Computed values

According to DFT-r2SCAN, CaTi2O5 (space group Pbam, orthorhombic) has a V/N of 12 A^3/atom.

At the DFT-r2SCAN level, ZrRuP (space group Pnma) shows a V/N of 15 A^3/atom.